r²SCAN predicts that trigonal CaBe$_{2}$P$_{2}$ in P$\bar{3}$m1, trigonal has a net spin moment of 0.00 μB/atom. r²SCAN gives Fe4Co8Ga3Ge in Pm-3m a calculated VBM–CBM gap of 0.00 eV. r²SCAN predicts that B2 TiBe has a net spin moment of 0.00 μB/atom. derived from AMSET without the carriers' screening of phonons (r2SCAN's bands fitted to HSE06's, with spin-orbit coupling), and from the phonons' Boltzmann equation (r2SCAN) gives rock-salt CaPo a ZT_max (p-type, T = 600 K, κ$_{ph}$ scaled from 300 K) of 0.097. strained cells' stresses (r2SCAN) predicts that trigonal AgScSe$_{2}$ in P3m1, trigonal (temperature: 300, bands: hse06, carriers: electrons, doping: 19) has a P-wave modulus (AMSET input) of 86 GPa. r²SCAN gives tetragonal La$_{4}$Zn$_{2}$O in I4/mmm, tetragonal an ω$_{p}$,mid/ω$_{p}$,max (principal values) of 0.98, a fraction of incident solar radiation absorbed by a flat surface of 42 %, a T$_{vis}$ (daylight, 200 nm thick film) of 0.00 %, a −Re(ε)/Im(ε) at a wavelength of 555 nm of 0.36, a 555 nm reflectivity of 61 % and a reflectance contrast between polarisations at 555 nm of 1 points. HSE06 predicts that stannite CuZn$_{2}$GaSe$_{4}$ has a calculated direct band gap of 1.86 eV. r²SCAN predicts that rhombohedral ordered ZnSe$_{0.8}$S$_{0.2}$ in R3m, rhombohedral (temperature: 900, carriers: holes, doping: 19) has a hole mobility μ$_{h}$ at 900 K along the second-highest-mobility axis (AMSET) of 8 cm²/Vs, a POP share of the total hole scattering rate at 900 K (pure crystal) of 96 %, a hole POP scattering rate at 900 K (undoped crystal) of 244.8 per ps, a hole mobility at p = 10¹⁹ cm⁻³ and 900 K (AMSET) of 5 cm²/Vs, an AMSET electrical conductivity at 900 K for a hole concentration of 10¹⁹ cm⁻³ of 8 S/cm and a doping-optimised p-type AMSET power factor along the most favourable axis at 900 K of 12.7 μW/(cm K²). r²SCAN predicts that rhombohedral Cr$_{3}$Se$_{8}$ in R$\bar{3}$, rhombohedral has a calculated density of 5.68 g cm⁻³, an energy above the convex hull of competing phases of 31 meV/atom, an atomisation energy per atom of 3.33 eV per atom and a density of states at the Fermi level of 0.03 per eV per atom. r2SCAN+U predicts that ZrVO4 in I41/a has an E$_{f}$ of -3.12 eV per atom. HSE06 gives CdSc$_{2}$S$_{4}$ thiospinel a calculated VBM–CBM gap of 1.97 eV. Measurements on it find an optical gap of 2.3 eV (spinel, optical absorption). perturbation theory (r2SCAN) predicts that CdGaSbS in R3m has an ε$_{inf}$ specified in the AMSET settings of 9.2. HSE06 with spin-orbit coupling where it matters, averaged at 300 K, over all directions predicts that chalcopyrite MgSiP2 in I-42d has an average effective mass of holes with the HSE06 hybrid functional of 0.48 m0. r2SCAN+U, at 300 K with vibrations predicts that monoclinic CrGeO$_{4}$ in C2/m, monoclinic has a vibrationally corrected r²SCAN+U equilibrium volume at 300 K of 9.55 Å^3/atom. r²SCAN predicts that orthorhombic RuB$_{4}$ in Pmmn, orthorhombic has an e-ph-limited resistivity at 300 K, minimised over current direction of 12.64 μΩ-cm. phonons at Γ and the response to a field (r2SCAN) predicts that rhombohedral CaBiO$_{3}$ in R3, rhombohedral has a static relative permittivity supplied to AMSET of 21.8 and an effective polar optical phonon energy ħω_po of 55 meV.